First-principles data

PBE+D4 gives the C_{N} defect (next to 2 B) in a sheet of AlBN2 (1 in 16) an electron affinity χ of 4.11 eV.
PBEsol predicts that wolframite-type scandium tantalate(001) (5.1 Å film) has an electron affinity χ of 3.95 eV.
AM05 predicts that a sheet of In5GaTe5Se (remark: doubtful) has an electron affinity χ of 4.10 eV.
HSE06@PBE gives ordered CsBr0.5I0.5(110) [P4/mmm] (15.5 Å film) an electron affinity χ of 1.23 eV.